MS-B86bl run on Mo-Pd-Ir compound Mo2Pd5Ir (Amm2, no. 38), +3.38% shear, axes [100] and [001] finished: density of states N(E) averaged over approximately E_F ± 0.2 eV = 0.718 states/eV per atom, E_strain = 4.190 meV/atom, shear stress = 2.724 GPa
r²SCAN run on ScHf3N2S2 (P3m1, no. 156) finished: density of states N(E) averaged over approximately E_F ± 0.2 eV = 0.349 states/eV per atom
r²SCAN run on Mo2TaW2N5 (P3m1) finished: density of states N(E) averaged over approximately E_F ± 0.2 eV = 0.442 states/eV per atom
LDA run on Ti4SbN2S (P-6m2, no. 187), lattice parameters set to Ti4AsN2S values finished: density of states N(E) averaged over approximately E_F ± 0.2 eV = 0.409 states/eV per atom
LDA run on Ti-Ag-Cu compound TiAgCu4 (F-43m, no. 216), +4.5% shear, axes [001] and [110] finished: density of states N(E) averaged over approximately E_F ± 0.2 eV = 0.687 states/eV per atom
GGA-PBEsol run on vanadium lead oxide (VPbO2) (R-3m, no. 166), [11-20] axis strained uniaxially by +2% finished: density of states N(E) averaged over approximately E_F ± 0.2 eV = 0.865 states/eV per atom, average band velocity magnitude at E_F = 2.365 10⁵ m/s, spin polarization near the Fermi level = 88.75 %, highest spin moment of any atom = 1.471 Bohr magnetons, E_strain = -0.762 meV/atom, axial stress under uniaxial loading (tensile positive) = 1.000 GPa
HISS+SOC run on Co-Au-Bi compound CoAuBi3 (P21/m, no. 11), +1% (001) biaxial strain finished: density of states N(E) averaged over approximately E_F ± 0.2 eV = 0.304 states/eV per atom
rVV10 run on Hf2S3Te (Pm) finished: density of states N(E) averaged over approximately E_F ± 0.2 eV = 0.079 states/eV per atom, shear modulus (VRH average) = 20.17 GPa, Hill Young's modulus E_H = 50.08 GPa, Hill-averaged Poisson ratio = 0.241
HSE06 run on Ru4Zn2AlGe (P4/mmm) finished: density of states N(E) averaged over approximately E_F ± 0.2 eV = 0.843 states/eV per atom
rev-vdW-DF2 run on magnesium tantalum antimonide (MgTaSb) (P4/nmm, no. 129), lattice parameters set to MgHfSb values finished: density of states N(E) averaged over approximately E_F ± 0.2 eV = 0.816 states/eV per atom
HSE06 run on MoAlSi (P3212) finished: density of states N(E) averaged over approximately E_F ± 0.2 eV = 0.426 states/eV per atom
optPBE-vdW run on VMo2NbC4 (Cmmm) finished: density of states N(E) averaged over approximately E_F ± 0.2 eV = 0.534 states/eV per atom
rVV10 run on Sr2Fe2OSe2F2 (I4/mmm, no. 139), at p = 8 GPa finished: density of states N(E) averaged over approximately E_F ± 0.2 eV = 0.518 states/eV per atom, spin polarization near the Fermi level = 6.32 %, highest spin moment of any atom = 3.002 Bohr magnetons
MN15-L run on Nb-Cu-Ni compound NbCuNi6 (Cmmm, no. 65), -3% (001) biaxial strain finished: density of states N(E) averaged over approximately E_F ± 0.2 eV = 0.886 states/eV per atom
GGA-PBEsol run on Sn3Ge2Si3 (P3m1, no. 156), at p = 1.5 GPa finished: density of states N(E) averaged over approximately E_F ± 0.2 eV = 0.189 states/eV per atom
r²SCAN+rVV10 run on Sn2Cd3SeTe4 (R-3m, no. 166), lattice parameters set to Sn2Ge3SeTe4 values (remark: doubtful) finished: density of states N(E) averaged over approximately E_F ± 0.2 eV = 0.152 states/eV per atom
r²SCAN run on zirconium vanadium carbide (ZrV3C4) (Pmm2, no. 25), lattice parameters set to TiV3C4 values finished: density of states N(E) averaged over approximately E_F ± 0.2 eV = 0.450 states/eV per atom
v2-sregTM run on LaZn2AlGe (Imm2) finished: density of states N(E) averaged over approximately E_F ± 0.2 eV = 0.350 states/eV per atom
r²SCAN+SOC run on vanadium palladium silver sulfide (V2PdAgS4) (P-3m1, no. 164) finished: density of states N(E) averaged over approximately E_F ± 0.2 eV = 0.399 states/eV per atom
optB88-vdW run on B2 RuAl (Pm-3m, no. 221), +4.5% shear, axes [001] and [110] finished: density of states N(E) averaged over approximately E_F ± 0.2 eV = 0.811 states/eV per atom, average band velocity magnitude at E_F = 5.424 10⁵ m/s, E_strain = 9.916 meV/atom, shear stress = 5.175 GPa
MS-PBEl run on L12 FePd3 (Pm-3m), at 7.5 GPa finished: density of states N(E) averaged over approximately E_F ± 0.2 eV = 0.697 states/eV per atom, average band velocity magnitude at E_F = 3.799 10⁵ m/s, spin polarization near the Fermi level = -41.90 %, highest spin moment of any atom = 3.411 Bohr magnetons [experiment: FePd3 (Pm-3m) at ambient pressure: ordered moment 3 μB (for Fe, atomically ordered, neutron diffraction)]
r²SCAN run on CuGePSe (R3m, no. 160), lattice parameters set to CuGePS values finished: density of states N(E) averaged over approximately E_F ± 0.2 eV = 0.116 states/eV per atom
r²SCAN+D3(BJ) run on WSeTe (C2/m, no. 12) finished: density of states N(E) averaged over approximately E_F ± 0.2 eV = 0.223 states/eV per atom
GGA-PBEsol run on lanthanum yttrium tin oxide (La2Y2Sn2O) (I4/mmm, no. 139) finished: density of states N(E) averaged over approximately E_F ± 0.2 eV = 1.048 states/eV per atom, shear modulus (VRH average) = 37.07 GPa, Hill Young's modulus E_H = 95.29 GPa, C11 = 135.3 GPa, C12 = 57.65 GPa, C13 = 41.14 GPa